r2SCAN predicts that Ba$_{2}$Mg$_{2}$Zn$_{3}$ (C2/m) has an interband imaginary permittivity ε″ at 3 eV of 9.0 and an interband imaginary permittivity ε″ at 5 eV of 2.7.
r2SCAN+rVV10 predicts that SrAgBi (P6$_{3}$/mmc) has an interband imaginary permittivity ε″ at 3 eV of 13 and an interband imaginary permittivity ε″ at 5 eV of 6.8.
r2SCAN gives CaAu$_{11}$Sn (C2/m) an interband imaginary permittivity ε″ at 3 eV of 8.1 and an interband imaginary permittivity ε″ at 5 eV of 5.0.
r2SCAN+rVV10 predicts that La$_{8}$AsTe$_{4}$S$_{3}$ (R$\bar{3}$m) has an interband imaginary permittivity ε″ at 3 eV of 5.0 and an interband imaginary permittivity ε″ at 5 eV of 7.7.
r2SCAN predicts that CaCuAu (C2/m) has an interband imaginary permittivity ε″ at 0.5 eV of 65, an interband imaginary permittivity ε″ at 0.75 eV of 36, an interband imaginary permittivity ε″ at 1 eV of 20, an interband imaginary permittivity ε″ at 1.25 eV of 14, an interband imaginary permittivity ε″ at 1.5 eV of 14 and an interband imaginary permittivity ε″ at 2 eV of 18.
r2SCAN gives Nb$_{5}$B$_{6}$ (Cmmm) an interband imaginary permittivity ε″ at 0.5 eV of 75, an interband imaginary permittivity ε″ at 0.75 eV of 45, an interband imaginary permittivity ε″ at 1 eV of 32, an interband imaginary permittivity ε″ at 1.25 eV of 28, an interband imaginary permittivity ε″ at 1.5 eV of 24 and an interband imaginary permittivity ε″ at 2 eV of 19.
r2SCAN gives LaCuGa (Pnma) an interband imaginary permittivity ε″ at 0.5 eV of 78, an interband imaginary permittivity ε″ at 0.75 eV of 37, an interband imaginary permittivity ε″ at 1 eV of 29, an interband imaginary permittivity ε″ at 1.25 eV of 23, an interband imaginary permittivity ε″ at 1.5 eV of 23 and an interband imaginary permittivity ε″ at 2 eV of 21.
r2SCAN predicts that BaCa$_{2}$RhIn (P4/mmm) has an interband imaginary permittivity ε″ at 3 eV of 7.3 and an interband imaginary permittivity ε″ at 5 eV of 4.0.
r2SCAN gives Ba$_{2}$Pt$_{6}$GeB (R$\bar{3}$m) an interband imaginary permittivity ε″ at 0.5 eV of 68, an interband imaginary permittivity ε″ at 0.75 eV of 38, an interband imaginary permittivity ε″ at 1 eV of 33, an interband imaginary permittivity ε″ at 1.25 eV of 32, an interband imaginary permittivity ε″ at 1.5 eV of 25 and an interband imaginary permittivity ε″ at 2 eV of 17.
r2SCAN gives ordered NiAs$_{0.5}$P$_{0.5}$ (P2$_{1}$/c) an interband imaginary permittivity ε″ at 0.5 eV of 75, an interband imaginary permittivity ε″ at 0.75 eV of 63, an interband imaginary permittivity ε″ at 1 eV of 44, an interband imaginary permittivity ε″ at 1.25 eV of 33, an interband imaginary permittivity ε″ at 1.5 eV of 28 and an interband imaginary permittivity ε″ at 2 eV of 22.
r2SCAN predicts that MgZrRuPt (F-43m) has an interband imaginary permittivity ε″ at 0.5 eV of 90, an interband imaginary permittivity ε″ at 0.75 eV of 71, an interband imaginary permittivity ε″ at 1 eV of 58, an interband imaginary permittivity ε″ at 1.25 eV of 41, an interband imaginary permittivity ε″ at 1.5 eV of 24 and an interband imaginary permittivity ε″ at 2 eV of 17.
r2SCAN gives Ca$_{2}$Pt$_{3}$Ge$_{2}$ (C2/m) an interband imaginary permittivity ε″ at 3 eV of 11 and an interband imaginary permittivity ε″ at 5 eV of 6.6.
r2SCAN gives Nb$_{12}$IrGa$_{3}$ (Pmmm) an interband imaginary permittivity ε″ at 3 eV of 19 and an interband imaginary permittivity ε″ at 5 eV of 11.
r2SCAN+U predicts that Sr3TiNb2O9 (P-3m1) has an interband imaginary permittivity ε″ at 3 eV of 0.66 and an interband imaginary permittivity ε″ at 5 eV of 3.4.
r2SCAN gives ordered AgIn$_{0.5}$Ga$_{1.5}$ (R$\bar{3}$m) an interband imaginary permittivity ε″ at 3 eV of 9.7 and an interband imaginary permittivity ε″ at 5 eV of 1.7.
r2SCAN gives Pd$_{4}$GeSe$_{8}$ (R$\bar{3}$m) an interband imaginary permittivity ε″ at 3 eV of 12 and an interband imaginary permittivity ε″ at 5 eV of 4.7.
r2SCAN predicts that ZrTiIr (Pnma) has an interband imaginary permittivity ε″ at 3 eV of 17 and an interband imaginary permittivity ε″ at 5 eV of 12.
r2SCAN predicts that Y$_{2}$InB$_{2}$ (Cmmm) has an interband imaginary permittivity ε″ at 0.5 eV of 39, an interband imaginary permittivity ε″ at 0.75 eV of 29, an interband imaginary permittivity ε″ at 1 eV of 24, an interband imaginary permittivity ε″ at 1.25 eV of 19, an interband imaginary permittivity ε″ at 1.5 eV of 18 and an interband imaginary permittivity ε″ at 2 eV of 17.
r2SCAN gives Mg2Ag2Au (C2/m) an interband imaginary permittivity ε″ at 0.5 eV of 35, an interband imaginary permittivity ε″ at 0.75 eV of 43, an interband imaginary permittivity ε″ at 1 eV of 49, an interband imaginary permittivity ε″ at 1.25 eV of 22, an interband imaginary permittivity ε″ at 1.5 eV of 13 and an interband imaginary permittivity ε″ at 2 eV of 11.
r2SCAN gives LaScRhSi$_{2}$ (I$\bar{4}$m2) an interband imaginary permittivity ε″ at 0.5 eV of 34, an interband imaginary permittivity ε″ at 0.75 eV of 29, an interband imaginary permittivity ε″ at 1 eV of 22, an interband imaginary permittivity ε″ at 1.25 eV of 13, an interband imaginary permittivity ε″ at 1.5 eV of 14 and an interband imaginary permittivity ε″ at 2 eV of 25.
r2SCAN gives Ca$_{3}$Cu$_{4}$Al$_{4}$ (I$\bar{4}$3m) an interband imaginary permittivity ε″ at 0.5 eV of 24, an interband imaginary permittivity ε″ at 0.75 eV of 59, an interband imaginary permittivity ε″ at 1 eV of 53, an interband imaginary permittivity ε″ at 1.25 eV of 25, an interband imaginary permittivity ε″ at 1.5 eV of 31 and an interband imaginary permittivity ε″ at 2 eV of 20.
r2SCAN gives Bi2AlZr3Hf3 (P-62m, #189) an interband imaginary permittivity ε″ at 3 eV of 15 and an interband imaginary permittivity ε″ at 5 eV of 9.0.
r2SCAN predicts that chromium phosphide (P$\bar{6}$m2) has an interband imaginary permittivity ε″ at 3 eV of 14 and an interband imaginary permittivity ε″ at 5 eV of 17.
r2SCAN predicts that TaFeNi2 (P4/mmm) has an interband imaginary permittivity ε″ at 0.5 eV of 44, an interband imaginary permittivity ε″ at 0.75 eV of 36, an interband imaginary permittivity ε″ at 1 eV of 32, an interband imaginary permittivity ε″ at 1.25 eV of 31, an interband imaginary permittivity ε″ at 1.5 eV of 37 and an interband imaginary permittivity ε″ at 2 eV of 33.